DFT results

At the r2SCAN, averaged at 300 K level, orthorhombic SrCaSn (Pnma, #62) shows an average hole effective mass of 0.57 mₑ.

At the r2SCAN, averaged at 300 K level, orthorhombic YCuS2 (Pnma, #62) shows an average hole effective mass of 1.35 mₑ.

At the r2SCAN, averaged at 300 K level, PbY4Ge3O14 (R-3m) shows an average hole effective mass of 1.93 mₑ.

At the r2SCAN, averaged at 300 K level, 2H-LiTaS2 shows an average hole effective mass of 0.57 mₑ.

According to r2SCAN+rVV10, averaged at 300 K, orthorhombic HgZnS2 (Pmc2_1, #26) has an average hole effective mass of 0.67 mₑ.

At the r2SCAN, averaged at 300 K level, orthorhombic TiOI2 (Imm2, #44) shows an average hole effective mass of 0.74 mₑ.

According to r2SCAN, averaged at 300 K, FeO2 (Ima2) has an average hole effective mass of 2.373 mₑ.

According to r2SCAN, averaged at 300 K, orthorhombic TlIn2Cl3 (Cmcm, #63) has an average hole effective mass of 0.41 mₑ.

According to r2SCAN+D4, averaged at 300 K, orthorhombic BiSbO2I2 (Pmma, #51) has an average hole effective mass of 0.95 mₑ.

According to a calculation of effective masses (r2SCAN on HSE06's structure, without spin-orbit coupling), chalcopyrite CaGeN2 has an average hole effective mass of 1.04 mₑ, an electron density-of-states effective mass of 0.32 mₑ, a minimum directional electron effective mass of 0.29 mₑ, a maximum directional electron effective mass of 0.35 mₑ, a splitting between the lowest and next conduction bands at the conduction band minimum of 1.29 eV and a m*_DOS,h of 1.27 mₑ.

At the r2SCAN+rVV10, averaged at 300 K level, triclinic NiSe6I2 (P-1, #2) shows an average hole effective mass of 1.70 mₑ.

According to r2SCAN, averaged at 300 K, BaCaS2 (R-3m) has an average hole effective mass of 0.93 mₑ.

According to r2SCAN, averaged at 300 K, monoclinic Li2Be2SiTe5 (C2, #5) has an average hole effective mass of 0.52 mₑ.

According to r2SCAN, averaged at 300 K, SrZnO2 (Pnma) has an average hole effective mass of 2.20 mₑ.

At the r2SCAN, averaged at 300 K level, zinc-blende BeTe shows an average hole effective mass of 0.407 mₑ.

According to r2SCAN, averaged at 300 K, trigonal SrMg2N2 (P-3m1, #164) has an average hole effective mass of 1.29 mₑ.